Compound; Symmetry; Case; Theory; Remark; Result
GeSb2O7; #15; -; r²SCAN+rVV10; -; energy of formation -1.59 eV/atom
Li2MoTe3; #36; -; DFT-r2SCAN; -; net moment 0.00 μB/atom
La3Co2C3; #1; -; DFT-r2SCAN; -; volume 18.5 Å³/atom
CoWO3(CO3); #14; -; r²SCAN+U+rVV10; the magnetic order is undecided; "largest atomic moment 2.63 μB; magnetisation 0.00 T; lead of parallel spins over the best other order -4 meV per magnetic atom"
ordered Ba1.5Sr0.5CuSe2; #4; -; DFT-r2SCAN; -; theoretical band gap 0.00 eV
Hg5W18O54; #157; -; DFT-HSE06; -; energy of formation -1.94 eV/atom
CaCrSb; #129; -; r²SCAN+rVV10; -; "largest atomic moment 3.83 μB; magnetisation 0.00 T; lead of parallel spins over the best other order -426 meV per magnetic atom"
Ta2ReOs3Al2(321) surface; #224; -; DFT-r2SCAN; -; surface energy 3.35 J/m2
MnFe2B2(101) surface; #65; -; DFT-r2SCAN; -; surface energy 2.48 J/m2
monoclinic LiVO3; #15; -; DFT-r2SCAN; -; energy of formation -2.53 eV/atom
AmCo2; #141; -; DFT-r2SCAN; -; volume 15.8 Å³/atom
Cr7Ge; #139; -; DFT-r2SCAN; -; "density 6.96 g/cm³; energy above competing phases 20 meV/atom; cohesive energy 3.52 eV/atom; states at Fermi level 0.46 per eV per atom"
NaGaSn7; R3m; -; r²SCAN+rVV10; -; "shear modulus 27 GPa; Young's modulus 68 GPa"
ZnHfWO6; Pbcn; -; r²SCANh; -; volume 11.4 Å³/atom
Cs2AgBi; Cmcm; -; r²SCAN+rVV10; -; "density 5.69 g/cm³; energy above competing phases -6 meV/atom; cohesive energy 2.25 eV/atom"
Zn2(CO3)S; #3; -; r²SCAN+rVV10; -; net moment 0.00 μB/atom
W2Si5; #139; spin-paired calculation; DFT-r2SCAN; -; "density 8.60 g/cm³; cohesive energy 5.70 eV/atom; states at Fermi level 0.272 per eV per atom"
In3F5; #6; -; r²SCAN+rVV10; -; energy of formation -2.36 eV/atom
AlO(NO3); #67; -; r²SCAN+rVV10; -; energy of formation -1.44 eV/atom
K2LiCr3H12; #53; -; DFT-r2SCAN; -; net moment 0.00 μB/atom
Ti2CrGa5; #123; -; DFT-r2SCAN; -; "density 6.86 g/cm³; energy above competing phases 43 meV/atom; cohesive energy 3.73 eV/atom; states at Fermi level 0.46 per eV per atom"
TiRh3Bi12; #148; double counting: fixed, bands: r2scan, kelvin: 600; r²SCAN+DMFT at 600 K with a fixed double counting; -; magnetic ions' share of the states at the poorer edge of the gap by DMFT, taken as 0 if there is no gap or a wide band sets it 0.00 %
SrSnSe2; P4/mmm; -; r²SCAN+rVV10; -; volume 28.7 Å³/atom
GaV2O4; I-4m2; -; DFT-HSE06; -; mean altermagnetic splitting in HSE06 0.128 eV